First-principles data

Task: estimate the RPBE//rev-vdW-DF2 result for the dissociation of adsorbed WOBr4 into adsorbed WBr4 and O on W(110) (remark: only an estimate, as no saddle converged; a reactant or product has no intact minimum).
Answer: apparent activation energy relative to the gas-phase reactant -2.87 eV

Q: What does rev-vdW-DF2 give for MoCl₄* dissociation to MoCl₃* + Cl* on NH/Mo(110) with 10.7 NH species/nm² (surface cell area 1.12 nm²) (remark: this method missed its lab check on clean surfaces' barriers)?
A: The apparent activation energy relative to the gas-phase reactant is -3.10 eV and the coverage-induced shift of the transition-state energy from its clean-surface value, both relative to the gas phase is 2.48 eV.

Task: estimate the rev-vdW-DF2 result for the elementary reaction SiH₂Cl₂* → SiHCl₂* + H* on the Si-terminated (111) surface of C54-phase TiSi₂ at a preadsorbed Cl coverage of 10.3 nm⁻² (surface cell area 1.36 nm²) (remark: this method missed its lab check on clean surfaces' barriers; the layer has a lower arrangement that the search missed; the surface itself rearranges; counts from the reactant's rearranged layer; the top may be too high, as its layer is in a higher form than the reactant's; may include a further rebuilding of the surface).
Answer: apparent activation energy relative to the gas-phase reactant 1.23 eV

Q: What does r2SCAN+rVV10//rev-vdW-DF2 give for the reaction SiH3OC(CH3)(CHC(CH3)(O))* → acac* + SiH3* on Co/Si-terminated CoSi(100) (acac: acetylacetonate) (remark: the same calculation in rev-vdW-DF2 missed its lab check; it probably has a faster way to split; the slab's lower magnetic state isn't used)?
A: The apparent activation energy relative to the gas-phase reactant is -2.13 eV.

Task: estimate the rev-vdW-DF2 result for *CH₃CHCH₂ → *CH₂CHCH₂ + *H on Ir(211) predosed with oxygen to 3.7 atoms nm⁻² (surface cell area 1.09 nm²) (remark: this method missed its lab check on clean surfaces' barriers; the barrier may be too high, as the path starts above the reactants' lowest state; any barrier to entering the layer is left out).
Answer: apparent activation energy relative to the gas-phase reactant -0.81 eV

Task: estimate the optB88-vdW//rev-vdW-DF2 result for CH₃OH* dissociation to CH₃O* + H* on CO/Rh(111) with 6.0 CO species/nm² (surface cell area 1.01 nm²) (remark: the same calculation in rev-vdW-DF2 missed its lab check on clean surfaces' barriers; any barrier to entering the layer is left out).
Answer: apparent activation energy relative to the gas-phase reactant 0.08 eV

Task: estimate the RPBE//rev-vdW-DF2 result for cyclo[CH(CH₂CH₃)CH₂CH₂CH₂CH₂CH₂]* → cyclo[C(CH₂CH₃)CH₂CH₂CH₂CH₂CH₂]* + H* on Ru(0001).
Answer: apparent activation energy relative to the gas-phase reactant 1.85 eV

Q: What does RPBE//rev-vdW-DF2 give for the reaction Ir(C2H4)2(Cp)* → Ir(C2H4)(Cp)* + C2H4* on Al/Ir-terminated IrAl(110) (remark: only an estimate, as no saddle converged)?
A: The apparent activation energy relative to the gas-phase reactant is 2.48 eV.

Q: What does RPBE//rev-vdW-DF2 give for scission of Si₃H₈* into SiH₃SiH₂SiH₂* and H* on the (100) face of the δ phase of Ni₂Si terminated by Ni (axes b < a < c) (remark: the barrier may be too low, as DFT didn't follow the whole path; it probably has a faster way to split)?
A: The apparent activation energy relative to the gas-phase reactant is -2.19 eV.

Task: estimate the RPBE//rev-vdW-DF2 result for SiHCl₃_ads → SiCl₃_ads + H_ads on silicon-terminated Mo₅Si₃(110) (remark: the saddle is mainly another motion than the bond's breaking).
Answer: apparent activation energy relative to the gas-phase reactant 0.58 eV

Task: estimate the r2SCAN+rVV10//rev-vdW-DF2 result for the elementary step AlF₂I* → AlFI* + F* at the Al/Ni-terminated (110) surface of NiAl (remark: the same calculation in rev-vdW-DF2 missed its lab check; the top lies below the separated reactants or products).
Answer: apparent activation energy relative to the gas-phase reactant -1.52 eV

Q: What does rev-vdW-DF2 give for the reaction MoOBr4* → MoOBr3* + Br* on Si-terminated tetragonal MoSi2(112) (remark: this method missed its lab check; further bonds break past the saddle)?
A: The apparent activation energy relative to the gas-phase reactant is -3.35 eV.